Relaxed structures from a DFT study of Au at the coincidence interface of Cu(111) with N-terminated WC-type TaN(0001)

They can include metastable forms and reference structures, such as a clean host or a free molecule. Learned potentials proposed many of the starting structures, and made any amorphous part.

A periodic cell (AuCu83N36Ta27), relaxed in r2SCAN with the first 30 atoms held:
147
Lattice="7.5849 4.3791 0 -7.5849 4.3791 0 0 0 23.9352" pbc="T T T"
Ta 0.839 1.458 19.832
Ta -1.682 2.921 19.832
Ta 3.375 2.921 19.832
Ta -4.218 4.385 19.832
Ta 0.839 4.386 19.832
Ta 5.896 4.386 19.832
Ta -1.69 5.837 19.832
Ta 3.367 5.837 19.832
Ta 0.846 7.3 19.832
N -3.373 2.922 20.979
N 1.684 2.921 20.979
N -0.844 7.301 20.979
N -0.844 1.462 21.097
N -5.901 4.381 21.088
N -0.844 4.381 21.088
N 4.212 4.381 21.088
N -3.372 5.841 21.097
N 1.684 5.841 21.097
Cu 0.449 0.778 22.65
Cu -0.899 2.923 22.65
Cu 4.158 2.923 22.65
Cu -4.611 5.063 22.65
Cu 0.446 5.063 22.65
Cu 5.502 5.063 22.65
Cu -2.079 5.157 22.65
Cu 2.977 5.157 22.65
Cu 1.63 7.302 22.65
Cu -3.373 2.922 22.855
Cu 1.684 2.921 22.855
Cu -0.844 7.301 22.855
Cu -2.102 2.169 0.833
Cu 0.398 2.196 0.834
Cu 2.955 2.169 0.835
Cu -5.902 4.381 0.769
Cu -3.358 4.398 0.835
Cu -0.845 4.38 0.769
Cu 1.7 4.397 0.834
Cu 4.212 4.381 0.769
Cu 6.756 4.397 0.833
Cu 0.426 6.547 0.834
Cu -2.131 6.575 0.835
Cu 2.925 6.576 0.835
Cu -0.844 1.462 2.891
Cu 1.682 1.456 2.871
Cu -4.641 3.658 2.874
Cu -2.103 3.651 2.87
Cu 0.419 3.656 2.871
Cu 2.958 3.653 2.873
Cu 5.475 3.656 2.871
Cu -3.373 5.841 2.898
Cu -0.847 5.831 2.874
Cu 1.684 5.841 2.897
Cu 4.209 5.835 2.87
Cu 0.426 8.03 2.869
Cu 0.423 0.732 4.929
Cu -3.375 2.926 4.931
Cu -0.84 2.925 4.929
Cu 1.695 2.926 4.931
Cu 4.221 2.925 4.939
Cu -4.637 5.116 4.94
Cu -2.108 5.108 4.94
Cu 0.424 5.108 4.938
Cu 2.954 5.115 4.938
Cu 5.478 5.112 4.929
Cu -0.841 7.293 4.931
Cu 1.683 7.304 4.938
Cu -2.122 2.208 6.969
Cu 0.448 2.205 6.969
Cu 2.969 2.198 7.004
Cu -5.894 4.385 6.986
Cu -3.377 4.393 7.003
Cu -0.839 4.385 6.986
Cu 1.696 4.394 7
Cu 4.218 4.384 6.986
Cu 6.744 4.359 6.969
Cu -2.106 6.56 7.005
Cu 0.432 6.562 7
Cu 2.941 6.574 7.001
Cu 1.762 1.445 9.063
Au -0.837 1.465 9.148
Cu -4.645 3.646 9.059
Cu 5.431 3.602 9.063
Cu -2.121 3.725 9.062
Cu 0.437 3.707 9.054
Cu 2.955 3.67 9.058
Cu -3.365 5.844 9.122
Cu -0.824 5.835 9.059
Cu 1.691 5.844 9.122
Cu 4.168 5.827 9.054
Cu 0.466 7.998 9.053
Cu -3.369 2.919 10.989
Cu 1.686 2.928 10.989
Cu -0.834 7.304 10.989
Cu 4.152 2.912 11.193
Cu -4.587 5.062 11.193
Cu 0.456 5.083 11.194
Cu -2.079 5.176 11.193
Cu 2.967 5.154 11.194
Cu 1.649 7.293 11.194
Cu 0.49 0.763 11.263
Cu -0.896 2.965 11.263
Cu 5.476 5.043 11.263
N -0.844 1.464 12.773
N -5.897 4.384 12.757
N -0.844 4.387 12.757
N 4.212 4.383 12.757
N -3.372 5.843 12.759
N 1.685 5.843 12.761
N -3.368 2.924 12.868
N 1.683 2.921 12.868
N -0.845 7.306 12.868
Ta 0.841 1.46 14.025
Ta -1.682 2.923 14.025
Ta 3.375 2.922 14.016
Ta -4.215 4.386 14.017
Ta 0.841 4.386 14.018
Ta 5.898 4.385 14.026
Ta -1.688 5.839 14.017
Ta 3.368 5.838 14.018
Ta 0.847 7.302 14.018
N -0.843 1.463 15.512
N -3.371 2.922 15.512
N 1.685 2.922 15.512
N -5.899 4.381 15.507
N -0.843 4.383 15.507
N 4.213 4.382 15.507
N -3.371 5.842 15.506
N 1.685 5.842 15.506
N -0.843 7.301 15.512
Ta 0.843 1.462 16.927
Ta -1.686 2.922 16.927
Ta 3.37 2.922 16.925
Ta -4.214 4.382 16.925
Ta 0.842 4.382 16.925
Ta 5.899 4.381 16.927
Ta -1.686 5.842 16.925
Ta 3.371 5.842 16.925
Ta 0.842 7.301 16.925
N -0.844 1.462 18.346
N -3.372 2.922 18.339
N 1.685 2.922 18.339
N -5.9 4.381 18.344
N -0.844 4.382 18.344
N 4.213 4.382 18.344
N -3.372 5.841 18.345
N 1.685 5.841 18.345
N -0.844 7.301 18.339

A periodic cell (AuCu83N36Ta27), relaxed in r2SCAN with the first 30 atoms held:
147
Lattice="7.5849 4.3791 0 -7.5849 4.3791 0 0 0 23.9352" pbc="T T T"
Ta 0.839 1.458 19.832
Ta -1.682 2.921 19.832
Ta 3.375 2.921 19.832
Ta -4.218 4.385 19.832
Ta 0.839 4.386 19.832
Ta 5.896 4.386 19.832
Ta -1.69 5.837 19.832
Ta 3.367 5.837 19.832
Ta 0.846 7.3 19.832
N -3.373 2.922 20.979
N 1.684 2.921 20.979
N -0.844 7.301 20.979
N -0.844 1.462 21.097
N -5.901 4.381 21.088
N -0.844 4.381 21.088
N 4.212 4.381 21.088
N -3.372 5.841 21.097
N 1.684 5.841 21.097
Cu 0.449 0.778 22.65
Cu -0.899 2.923 22.65
Cu 4.158 2.923 22.65
Cu -4.611 5.063 22.65
Cu 0.446 5.063 22.65
Cu 5.502 5.063 22.65
Cu -2.079 5.157 22.65
Cu 2.977 5.157 22.65
Cu 1.63 7.302 22.65
Cu -3.373 2.922 22.855
Cu 1.684 2.921 22.855
Cu -0.844 7.301 22.855
Cu -2.104 2.17 0.833
Cu 0.395 2.197 0.832
Cu 2.951 2.17 0.833
Cu -5.904 4.38 0.77
Cu -3.361 4.398 0.834
Cu -0.848 4.381 0.767
Cu 1.697 4.398 0.831
Cu 4.21 4.382 0.77
Cu 6.753 4.396 0.835
Cu 0.424 6.548 0.833
Cu -2.134 6.578 0.834
Cu 2.925 6.578 0.835
Cu -0.849 1.461 2.89
Cu 1.674 1.455 2.869
Cu -4.644 3.658 2.878
Cu -2.107 3.654 2.868
Cu 0.412 3.658 2.866
Cu 2.951 3.655 2.868
Cu 5.469 3.658 2.878
Cu -3.383 5.845 2.893
Cu -0.854 5.836 2.868
Cu 1.681 5.843 2.89
Cu 4.208 5.838 2.874
Cu 0.422 8.027 2.873
Cu 0.414 0.722 4.928
Cu -3.373 2.928 4.94
Cu -0.849 2.924 4.923
Cu 1.682 2.923 4.923
Cu 4.203 2.931 4.939
Cu -4.649 5.117 4.939
Cu -2.125 5.12 4.924
Cu 0.415 5.117 4.923
Cu 2.952 5.12 4.93
Cu 5.477 5.115 4.94
Cu -0.85 7.297 4.939
Cu 1.683 7.3 4.94
Cu -0.883 4.408 6.931
Cu -2.103 2.196 7.006
Cu 0.414 2.153 6.954
Cu 2.949 2.198 7.01
Cu -5.904 4.376 6.987
Cu -3.392 4.399 7
Cu 1.708 4.407 6.957
Cu 4.218 4.393 6.987
Cu 6.734 4.378 7.005
Cu -2.129 6.579 7.001
Cu 0.425 6.574 7.004
Cu 2.951 6.577 7.008
Cu -0.869 5.886 9.048
Cu -0.88 1.407 9.13
Cu 1.721 1.405 9.068
Cu 5.454 3.649 9.064
Cu -4.658 3.653 9.063
Cu -2.174 3.682 9.053
Au 0.385 3.652 9.06
Cu 3.003 3.68 9.065
Cu 4.225 5.832 9.061
Cu -3.38 5.852 9.129
Cu 1.71 5.895 9.131
Cu 0.426 8.051 9.059
Cu -3.378 2.917 10.994
Cu 1.74 2.898 11.028
Cu -0.834 7.306 10.993
Cu 0.45 0.776 11.197
Cu -0.923 2.896 11.244
Cu 4.187 2.912 11.205
Cu -4.589 5.061 11.204
Cu 5.501 5.056 11.202
Cu -2.068 5.154 11.189
Cu 2.986 5.158 11.196
Cu 1.641 7.315 11.201
Cu 0.473 5.093 11.25
N -0.842 1.463 12.764
N -5.898 4.383 12.755
N -0.842 4.386 12.757
N 4.215 4.384 12.756
N -3.37 5.842 12.765
N 1.687 5.843 12.765
N -3.372 2.922 12.87
N 1.689 2.923 12.884
N -0.841 7.303 12.87
Ta 0.841 1.457 14.022
Ta -1.681 2.923 14.022
Ta 3.38 2.923 14.023
Ta -4.214 4.386 14.018
Ta 0.841 4.385 14.025
Ta 5.899 4.385 14.02
Ta -1.687 5.837 14.018
Ta 3.371 5.837 14.019
Ta 0.849 7.302 14.019
N -0.842 1.462 15.508
N -3.37 2.922 15.512
N 1.687 2.921 15.515
N -5.899 4.382 15.506
N -0.843 4.382 15.508
N 4.215 4.382 15.507
N -3.37 5.841 15.508
N 1.686 5.842 15.508
N -0.842 7.301 15.512
Ta 0.843 1.462 16.927
Ta -1.686 2.922 16.927
Ta 3.371 2.922 16.927
Ta -4.214 4.381 16.926
Ta 0.843 4.381 16.927
Ta 5.9 4.381 16.926
Ta -1.685 5.842 16.926
Ta 3.371 5.842 16.926
Ta 0.843 7.301 16.926
N -0.843 1.462 18.345
N -3.372 2.922 18.339
N 1.685 2.922 18.34
N -5.9 4.381 18.344
N -0.844 4.382 18.344
N 4.213 4.382 18.344
N -3.371 5.841 18.345
N 1.685 5.841 18.345
N -0.843 7.301 18.339

A periodic cell (AuCu83N36Ta27), relaxed in r2SCAN with the first 30 atoms held:
147
Lattice="7.5849 4.3791 0 -7.5849 4.3791 0 0 0 23.9352" pbc="T T T"
Ta 0.839 1.458 19.832
Ta -1.682 2.921 19.832
Ta 3.375 2.921 19.832
Ta -4.218 4.385 19.832
Ta 0.839 4.386 19.832
Ta 5.896 4.386 19.832
Ta -1.69 5.837 19.832
Ta 3.367 5.837 19.832
Ta 0.846 7.3 19.832
N -3.373 2.922 20.979
N 1.684 2.921 20.979
N -0.844 7.301 20.979
N -0.844 1.462 21.097
N -5.901 4.381 21.088
N -0.844 4.381 21.088
N 4.212 4.381 21.088
N -3.372 5.841 21.097
N 1.684 5.841 21.097
Cu 0.449 0.778 22.65
Cu -0.899 2.923 22.65
Cu 4.158 2.923 22.65
Cu -4.611 5.063 22.65
Cu 0.446 5.063 22.65
Cu 5.502 5.063 22.65
Cu -2.079 5.157 22.65
Cu 2.977 5.157 22.65
Cu 1.63 7.302 22.65
Cu -3.373 2.922 22.855
Cu 1.684 2.921 22.855
Cu -0.844 7.301 22.855
Cu -2.102 2.169 0.832
Cu 0.397 2.196 0.829
Cu 2.955 2.168 0.828
Cu -5.901 4.378 0.766
Cu -3.358 4.396 0.832
Cu -0.846 4.381 0.767
Cu 1.7 4.397 0.828
Cu 4.214 4.381 0.766
Cu 6.757 4.397 0.832
Cu 0.426 6.547 0.831
Cu -2.131 6.576 0.832
Cu 2.927 6.574 0.833
Cu -0.842 1.463 2.886
Cu 1.681 1.451 2.86
Cu -4.639 3.651 2.87
Cu -2.105 3.652 2.869
Cu 0.416 3.657 2.86
Cu 2.957 3.651 2.858
Cu 5.478 3.658 2.869
Cu -3.375 5.841 2.886
Cu -0.851 5.835 2.869
Cu 1.684 5.837 2.886
Cu 4.213 5.835 2.869
Cu 0.427 8.025 2.868
Cu 0.425 0.725 4.92
Cu -3.369 2.92 4.941
Cu -0.844 2.927 4.92
Cu 1.688 2.92 4.906
Cu 4.22 2.927 4.919
Cu -4.636 5.105 4.92
Cu -2.119 5.117 4.93
Cu 0.416 5.111 4.92
Cu 2.957 5.111 4.92
Cu 5.491 5.118 4.929
Cu -0.841 7.299 4.939
Cu 1.688 7.287 4.929
Cu -2.088 2.201 7.005
Cu 0.418 2.184 6.954
Cu 2.966 2.188 6.953
Cu -5.895 4.351 6.951
Cu -3.382 4.388 7.005
Cu -0.866 4.398 6.951
Cu 1.687 4.392 6.953
Cu 4.245 4.398 6.951
Cu 6.756 4.388 7.003
Cu -2.114 6.576 7.005
Cu 0.428 6.558 7.004
Cu 2.955 6.554 7.006
Cu 1.702 1.387 8.927
Cu 0.356 3.679 8.927
Cu 3.013 3.697 8.926
Cu 0.432 8.031 9.05
Cu -0.83 1.466 9.113
Cu -4.651 3.631 9.055
Cu -2.11 3.679 9.054
Cu 5.479 3.656 9.051
Cu -3.374 5.844 9.114
Cu -0.84 5.835 9.051
Cu 1.692 5.831 9.114
Cu 4.247 5.833 9.054
Au 1.69 2.92 10.876
Cu -3.367 2.92 10.986
Cu -0.839 7.3 10.986
Cu 0.424 0.711 11.189
Cu -0.935 2.921 11.194
Cu 4.236 2.927 11.19
Cu -4.583 5.025 11.194
Cu 0.41 5.121 11.189
Cu 5.518 5.073 11.188
Cu -2.087 5.158 11.188
Cu 3.005 5.192 11.193
Cu 1.641 7.286 11.188
N -0.843 1.464 12.765
N -5.9 4.385 12.757
N -0.843 4.385 12.757
N 4.214 4.385 12.757
N -3.372 5.845 12.765
N 1.684 5.843 12.765
N -3.372 2.924 12.868
N 1.685 2.924 12.934
N -0.844 7.304 12.87
Ta 0.836 1.451 14.033
Ta -1.68 2.923 14.017
Ta 3.385 2.923 14.033
Ta -4.216 4.386 14.018
Ta 0.836 4.394 14.034
Ta 5.897 4.386 14.019
Ta -1.688 5.838 14.018
Ta 3.369 5.838 14.017
Ta 0.847 7.302 14.018
N -0.845 1.463 15.51
N -3.371 2.922 15.512
N 1.685 2.922 15.526
N -5.899 4.38 15.509
N -0.845 4.382 15.509
N 4.215 4.383 15.509
N -3.371 5.841 15.51
N 1.686 5.843 15.51
N -0.843 7.302 15.513
Ta 0.842 1.462 16.93
Ta -1.687 2.922 16.926
Ta 3.37 2.922 16.93
Ta -4.214 4.381 16.926
Ta 0.842 4.382 16.93
Ta 5.899 4.382 16.927
Ta -1.686 5.842 16.927
Ta 3.371 5.842 16.926
Ta 0.842 7.301 16.927
N -0.844 1.462 18.346
N -3.372 2.922 18.339
N 1.685 2.922 18.341
N -5.9 4.381 18.345
N -0.844 4.382 18.345
N 4.213 4.382 18.345
N -3.372 5.841 18.346
N 1.685 5.842 18.346
N -0.844 7.301 18.339

A periodic cell (AuCu83N36Ta27), relaxed in r2SCAN with the first 30 atoms held:
147
Lattice="7.5849 4.3791 0 -7.5849 4.3791 0 0 0 23.9352" pbc="T T T"
Ta 0.839 1.458 19.832
Ta -1.682 2.921 19.832
Ta 3.375 2.921 19.832
Ta -4.218 4.385 19.832
Ta 0.839 4.386 19.832
Ta 5.896 4.386 19.832
Ta -1.69 5.837 19.832
Ta 3.367 5.837 19.832
Ta 0.846 7.3 19.832
N -3.373 2.922 20.979
N 1.684 2.921 20.979
N -0.844 7.301 20.979
N -0.844 1.462 21.097
N -5.901 4.381 21.088
N -0.844 4.381 21.088
N 4.212 4.381 21.088
N -3.372 5.841 21.097
N 1.684 5.841 21.097
Cu 0.449 0.778 22.65
Cu -0.899 2.923 22.65
Cu 4.158 2.923 22.65
Cu -4.611 5.063 22.65
Cu 0.446 5.063 22.65
Cu 5.502 5.063 22.65
Cu -2.079 5.157 22.65
Cu 2.977 5.157 22.65
Cu 1.63 7.302 22.65
Cu -3.373 2.922 22.855
Cu 1.684 2.921 22.855
Cu -0.844 7.301 22.855
Cu -2.099 2.167 0.83
Cu 0.4 2.196 0.833
Cu 2.959 2.167 0.827
Cu -5.897 4.379 0.764
Cu -3.353 4.396 0.828
Cu -0.841 4.38 0.766
Cu 1.703 4.395 0.831
Cu 4.216 4.378 0.766
Cu 6.76 4.397 0.831
Cu 0.431 6.547 0.83
Cu -2.125 6.575 0.833
Cu 2.93 6.572 0.832
Cu -0.84 1.462 2.891
Cu 1.687 1.453 2.861
Cu -2.095 3.65 2.862
Cu 2.962 3.645 2.861
Cu -4.632 3.652 2.86
Cu 0.422 3.656 2.869
Cu 5.485 3.655 2.869
Cu -3.364 5.839 2.881
Cu -0.836 5.834 2.869
Cu 1.691 5.835 2.89
Cu 4.217 5.827 2.867
Cu 0.436 8.029 2.863
Cu 0.429 0.733 4.921
Cu -3.359 2.912 4.915
Cu -0.84 2.926 4.93
Cu 1.692 2.918 4.918
Cu 4.232 2.919 4.916
Cu -4.624 5.108 4.909
Cu -2.092 5.112 4.917
Cu 0.433 5.11 4.941
Cu 2.961 5.093 4.925
Cu 5.49 5.108 4.939
Cu -0.818 7.304 4.929
Cu 1.7 7.294 4.919
Cu -5.886 4.377 6.943
Cu -2.093 2.19 7.001
Cu 0.412 2.198 6.972
Cu 2.973 2.193 6.954
Cu -3.35 4.38 6.953
Cu -0.835 4.39 6.983
Cu 1.696 4.372 7.001
Cu 4.236 4.364 6.979
Cu 6.767 4.393 7.006
Cu 2.965 6.53 6.96
Cu -2.068 6.578 6.966
Cu 0.46 6.571 7.006
Cu 1.659 1.482 8.939
Cu -4.63 3.558 8.92
Cu -2.091 3.67 9.047
Cu 0.401 3.652 9.046
Cu 2.974 3.656 9.045
Cu 5.496 3.654 9.049
Cu -0.793 5.835 9.05
Cu 4.246 5.796 9.039
Cu -3.285 5.88 8.974
Cu -0.839 1.467 9.12
Cu 1.704 5.814 9.117
Cu 0.457 8.051 9.059
Au -4.593 5.048 10.936
Cu -3.34 2.845 10.978
Cu 1.671 2.935 10.976
Cu -0.831 7.302 10.989
Cu 0.412 0.77 11.208
Cu -0.889 2.917 11.188
Cu 4.202 2.943 11.191
Cu 0.46 5.053 11.183
Cu 2.981 5.128 11.184
Cu 5.515 5.06 11.186
Cu -2.022 5.16 11.185
Cu 1.614 7.243 11.206
N -0.845 1.466 12.763
N -5.939 4.373 12.813
N -0.841 4.387 12.755
N 4.212 4.385 12.755
N 1.679 5.841 12.764
N -3.346 5.872 12.817
N -3.374 2.924 12.867
N 1.682 2.924 12.868
N -0.846 7.306 12.874
Ta 0.839 1.462 14.027
Ta -1.685 2.926 14.015
Ta 3.371 2.925 14.025
Ta -4.22 4.39 14.025
Ta 0.841 4.383 14.016
Ta 5.893 4.39 14.019
Ta -1.682 5.837 14.027
Ta 3.366 5.841 14.015
Ta 0.842 7.295 14.03
N -0.846 1.463 15.508
N -3.374 2.924 15.511
N 1.684 2.922 15.517
N -5.9 4.382 15.517
N -0.844 4.38 15.509
N 4.213 4.384 15.507
N -3.373 5.841 15.517
N 1.685 5.84 15.51
N -0.845 7.303 15.518
Ta 0.841 1.463 16.929
Ta -1.688 2.922 16.925
Ta 3.369 2.923 16.928
Ta -4.215 4.382 16.929
Ta 0.842 4.381 16.926
Ta 5.897 4.382 16.926
Ta -1.687 5.842 16.929
Ta 3.37 5.842 16.925
Ta 0.841 7.301 16.93
N -0.845 1.463 18.346
N -3.372 2.921 18.339
N 1.684 2.922 18.34
N -5.901 4.382 18.346
N -0.844 4.381 18.344
N 4.212 4.383 18.344
N -3.373 5.842 18.347
N 1.684 5.841 18.346
N -0.845 7.302 18.34

A slab (AuCu83N36Ta27), relaxed in r2SCAN with the first 30 atoms held:
147
Lattice="7.5849 4.3791 0 -7.5849 4.3791 0 0 0 35.15" pbc="T T F"
Ta 0.838 1.462 13.418
Ta -1.683 2.925 13.418
Ta 3.374 2.925 13.418
Ta -4.218 4.389 13.418
Ta 0.839 4.39 13.418
Ta 5.895 4.39 13.418
Ta -1.69 5.841 13.418
Ta 3.366 5.841 13.418
Ta 0.846 7.304 13.418
N -3.373 2.926 14.565
N 1.684 2.925 14.565
N -0.845 7.305 14.565
N -0.845 1.466 14.683
N -5.901 4.385 14.675
N -0.845 4.385 14.675
N 4.212 4.385 14.675
N -3.373 5.845 14.683
N 1.684 5.845 14.683
Cu 0.448 0.782 16.236
Cu -0.899 2.927 16.236
Cu 4.157 2.927 16.236
Cu -4.612 5.067 16.236
Cu 0.445 5.067 16.236
Cu 5.502 5.067 16.236
Cu -2.08 5.161 16.236
Cu 2.977 5.161 16.236
Cu 1.629 7.306 16.236
Cu -3.373 2.926 16.441
Cu 1.684 2.925 16.441
Cu -0.845 7.305 16.441
N -0.844 1.464 6.495
N -3.372 2.924 6.495
N 1.685 2.924 6.495
N -5.901 4.383 6.495
N -0.844 4.383 6.495
N 4.213 4.383 6.495
N -3.372 5.843 6.495
N 1.685 5.843 6.495
N -0.844 7.303 6.495
Ta 0.84 1.467 7.539
Ta -1.688 2.926 7.539
Ta 3.368 2.926 7.539
Ta -4.217 4.386 7.539
Ta 0.84 4.386 7.539
Ta 5.896 4.386 7.539
Ta -1.688 5.846 7.539
Ta 3.368 5.846 7.539
Ta 0.84 7.306 7.538
N -0.845 1.466 9.103
N -3.373 2.926 9.103
N 1.683 2.926 9.104
N -5.902 4.386 9.103
N -0.845 4.386 9.103
N 4.211 4.386 9.103
N -3.374 5.845 9.103
N 1.683 5.845 9.103
N -0.845 7.305 9.104
Ta 0.841 1.466 10.509
Ta -1.688 2.925 10.509
Ta 3.369 2.925 10.509
Ta -4.216 4.385 10.509
Ta 0.841 4.385 10.509
Ta 5.897 4.385 10.509
Ta -1.687 5.845 10.509
Ta 3.369 5.845 10.509
Ta 0.84 7.305 10.509
N -0.845 1.466 11.931
N -3.373 2.926 11.925
N 1.684 2.926 11.925
N -5.901 4.385 11.93
N -0.845 4.385 11.93
N 4.212 4.385 11.93
N -3.373 5.845 11.931
N 1.683 5.845 11.931
N -0.845 7.305 11.925
Cu -5.902 4.385 18.298
Cu -0.846 4.384 18.298
Cu 4.211 4.384 18.298
Cu -2.103 2.175 18.365
Cu 0.397 2.2 18.366
Cu 2.953 2.175 18.367
Cu -3.359 4.401 18.365
Cu 1.698 4.401 18.366
Cu 6.754 4.401 18.365
Cu -2.131 6.579 18.365
Cu 0.425 6.554 18.366
Cu 2.926 6.579 18.365
Cu -0.847 1.465 20.436
Cu 1.679 1.458 20.413
Cu -4.643 3.661 20.411
Cu -2.103 3.656 20.411
Cu 0.414 3.66 20.413
Cu 2.953 3.656 20.413
Cu 5.47 3.66 20.411
Cu -3.374 5.845 20.435
Cu -0.849 5.836 20.411
Cu 1.682 5.845 20.435
Cu 4.207 5.836 20.411
Cu 0.425 8.036 20.411
Cu 0.419 0.736 22.488
Cu -3.373 2.925 22.472
Cu -0.844 2.927 22.488
Cu 1.683 2.925 22.477
Cu 4.211 2.926 22.488
Cu -4.639 5.115 22.488
Cu -2.107 5.114 22.486
Cu 0.418 5.114 22.488
Cu 2.947 5.114 22.488
Cu 5.473 5.114 22.485
Cu -0.845 7.304 22.472
Cu 1.684 7.308 22.485
Cu -2.11 2.195 24.547
Cu -5.901 4.386 24.55
Cu -3.371 4.384 24.547
Cu -0.844 4.385 24.55
Cu 6.739 4.384 24.547
Cu -2.107 6.575 24.547
Cu 0.419 6.577 24.547
Cu 2.949 6.577 24.547
Cu 0.421 2.197 24.555
Cu 2.947 2.197 24.555
Cu 1.684 4.384 24.555
Cu 4.211 4.385 24.55
Cu -0.845 1.466 26.609
Cu 1.685 1.455 26.61
Cu -4.634 3.657 26.605
Cu -2.107 3.655 26.606
Cu 0.411 3.662 26.61
Cu 2.959 3.662 26.61
Cu 5.477 3.655 26.606
Cu -3.369 5.845 26.608
Cu -0.842 5.847 26.605
Cu 1.685 5.848 26.608
Cu 4.212 5.846 26.606
Cu 0.42 8.036 26.606
Cu -3.373 2.926 28.647
Cu -2.108 5.115 28.647
Cu 5.475 5.115 28.648
Cu -0.844 7.305 28.647
Cu 1.684 7.306 28.647
Cu 0.393 0.692 28.671
Cu -0.896 2.925 28.671
Cu 4.264 2.925 28.671
Cu -4.611 5.071 28.67
Cu 0.394 5.16 28.67
Cu 2.973 5.16 28.671
Au 1.684 2.926 28.873

A slab (AuCu83N36Ta27), relaxed in r2SCAN with the first 30 atoms held:
147
Lattice="7.5849 4.3791 0 -7.5849 4.3791 0 0 0 35.15" pbc="T T F"
Ta 0.838 1.462 13.418
Ta -1.683 2.925 13.418
Ta 3.374 2.925 13.418
Ta -4.218 4.389 13.418
Ta 0.839 4.39 13.418
Ta 5.895 4.39 13.418
Ta -1.69 5.841 13.418
Ta 3.366 5.841 13.418
Ta 0.846 7.304 13.418
N -3.373 2.926 14.565
N 1.684 2.925 14.565
N -0.845 7.305 14.565
N -0.845 1.466 14.683
N -5.901 4.385 14.675
N -0.845 4.385 14.675
N 4.212 4.385 14.675
N -3.373 5.845 14.683
N 1.684 5.845 14.683
Cu 0.448 0.782 16.236
Cu -0.899 2.927 16.236
Cu 4.157 2.927 16.236
Cu -4.612 5.067 16.236
Cu 0.445 5.067 16.236
Cu 5.502 5.067 16.236
Cu -2.08 5.161 16.236
Cu 2.977 5.161 16.236
Cu 1.629 7.306 16.236
Cu -3.373 2.926 16.441
Cu 1.684 2.925 16.441
Cu -0.845 7.305 16.441
N -0.844 1.464 6.495
N -3.372 2.924 6.496
N 1.684 2.924 6.496
N -5.9 4.383 6.495
N -0.844 4.383 6.495
N 4.213 4.383 6.495
N -3.372 5.843 6.495
N 1.684 5.843 6.495
N -0.844 7.303 6.496
Ta 0.84 1.467 7.539
Ta -1.688 2.926 7.539
Ta 3.368 2.927 7.539
Ta -4.217 4.386 7.539
Ta 0.84 4.386 7.539
Ta 5.896 4.386 7.539
Ta -1.688 5.846 7.539
Ta 3.368 5.846 7.539
Ta 0.84 7.306 7.539
N -0.845 1.466 9.103
N -3.373 2.926 9.104
N 1.683 2.926 9.104
N -5.902 4.386 9.103
N -0.845 4.386 9.103
N 4.211 4.386 9.103
N -3.373 5.845 9.103
N 1.683 5.845 9.103
N -0.845 7.305 9.104
Ta 0.841 1.466 10.509
Ta -1.688 2.926 10.509
Ta 3.369 2.925 10.509
Ta -4.216 4.385 10.509
Ta 0.841 4.385 10.509
Ta 5.897 4.385 10.509
Ta -1.687 5.845 10.509
Ta 3.369 5.845 10.509
Ta 0.84 7.305 10.509
N -0.845 1.466 11.931
N -3.373 2.925 11.925
N 1.684 2.926 11.925
N -5.901 4.385 11.931
N -0.845 4.385 11.931
N 4.212 4.385 11.93
N -3.373 5.845 11.931
N 1.683 5.845 11.931
N -0.845 7.305 11.925
Cu -5.903 4.385 18.298
Cu -0.846 4.384 18.298
Cu 4.211 4.384 18.298
Cu -2.104 2.175 18.364
Cu 0.398 2.2 18.364
Cu 2.954 2.175 18.367
Cu -3.36 4.401 18.366
Cu 1.699 4.401 18.366
Cu 6.754 4.401 18.364
Cu -2.131 6.578 18.367
Cu 0.425 6.553 18.367
Cu 2.925 6.58 18.366
Cu -0.847 1.466 20.431
Cu 1.68 1.459 20.41
Cu -4.646 3.662 20.414
Cu -2.105 3.656 20.41
Cu 0.415 3.66 20.409
Cu 2.956 3.658 20.414
Cu 5.471 3.659 20.41
Cu -3.375 5.845 20.441
Cu -0.85 5.833 20.414
Cu 1.682 5.845 20.441
Cu 4.207 5.838 20.41
Cu 0.424 8.033 20.41
Cu 0.421 0.734 22.479
Cu -3.382 2.93 22.47
Cu -0.845 2.929 22.479
Cu 1.692 2.93 22.469
Cu 4.216 2.928 22.493
Cu -4.643 5.118 22.493
Cu -2.11 5.11 22.494
Cu 0.418 5.109 22.493
Cu 2.951 5.118 22.493
Cu 5.472 5.113 22.479
Cu -0.845 7.295 22.47
Cu 1.678 7.307 22.493
Cu -2.139 2.213 24.513
Cu 0.45 2.214 24.513
Cu 6.74 4.351 24.514
Cu 2.956 2.201 24.558
Cu -5.902 4.386 24.563
Cu -3.381 4.39 24.559
Cu -0.845 4.385 24.563
Cu 1.692 4.39 24.558
Cu 4.212 4.386 24.563
Cu -2.108 6.566 24.559
Cu 0.419 6.566 24.559
Cu 2.94 6.581 24.559
Au -0.843 1.468 26.648
Cu 1.743 1.466 26.639
Cu 5.448 3.608 26.639
Cu -4.634 3.656 26.634
Cu -2.135 3.708 26.639
Cu 0.449 3.708 26.639
Cu 2.948 3.656 26.634
Cu -3.371 5.847 26.634
Cu -0.843 5.848 26.634
Cu 1.686 5.847 26.634
Cu 4.156 5.845 26.639
Cu 0.452 7.987 26.64
Cu -3.371 2.925 28.693
Cu 1.682 2.925 28.692
Cu 4.2 2.921 28.695
Cu -4.627 5.109 28.695
Cu -2.108 5.128 28.695
Cu 0.419 5.128 28.695
Cu 2.937 5.109 28.695
Cu -0.844 7.307 28.693
Cu 1.695 7.3 28.696
Cu 0.461 0.713 28.766
Cu -0.845 2.974 28.766
Cu 5.435 5.092 28.765
